According to r²SCAN on HSE06 geometries, Ga on Si's site next to Mg on Si's site in 4H-SiC (P63mc) (4H polytype, charge -1, spin 1, on the hexagonal site of Si and the quasi-cubic site of Si, about C1 symmetry, nucleus: C with 2 Si at 1.81 to 1.82 Å, 1 Ga at 1.98 Å and 1 Mg at 2.11 Å, with the most spin) (remark: the ground state is unsure; in a test radical the isotropic part was over 25% off the all-electron value) has a ¹³C isotropic hyperfine parameter a_iso of 42.5 MHz and a dipolar part of the ¹³C hyperfine interaction, (A∥ − A_iso)/2 of 25.9 MHz.